Crystal & Symmetry & Theory & Result & measured \\
\hline
8H-zinc(II) sulfide & - & DFT-HSE06 & calculated smallest direct gap 3.30 eV; mass density 4.05 g cm⁻³; energy relative to competing phases -604 meV/atom & band gap = 3.83 eV (8H); ZnS (β, hexagonal 6mm, P63mc): density = 4.1 g/cm³ (single crystal) \\
monoclinic RbKNaInCl₆ & P2₁, no. 4 & HSEsol & calculated smallest direct gap 5.34 eV; calculated E_gap with SO coupling 5.25 eV; mass density 2.73 g cm⁻³; energy relative to competing phases 32 meV/atom & - \\
triclinic Na₂LiGe₃Se₂S₄ & P1̄, no. 2 & DFT-HSE06 & calculated smallest direct gap 2.73 eV; calculated E_gap with SO coupling 2.66 eV; mass density 3.09 g cm⁻³; energy relative to competing phases 8 meV/atom & - \\
rhombohedral Sr₁₁O₁₀S & R3̄m, no. 166 & DFT-HSE06 & calculated smallest direct gap 3.51 eV; calculated E_gap with SO coupling 2.94 eV & - \\
orthorhombic Be₂GaGe₂N₅ & Cmc2₁, no. 36 & DFT-HSE06 & calculated smallest direct gap 3.72 eV; calculated E_gap with SO coupling 3.72 eV & - \\
orthorhombic KGeTaO₅ & Pnna, no. 52 & DFT-HSE06 & calculated smallest direct gap 5.57 eV & - \\
tetragonal CdInAlGeP₄ & I4̄, no. 82 & DFT-HSE06 & calculated smallest direct gap 2.21 eV; calculated E_gap with SO coupling 2.20 eV; mass density 4.13 g cm⁻³; energy relative to competing phases 2 meV/atom & - \\
trigonal HfSn₂S₆ & P3̄1m, no. 162 & DFT-HSE06 & calculated smallest direct gap 1.97 eV; mass density 4.18 g cm⁻³; energy relative to competing phases 61 meV/atom & - \\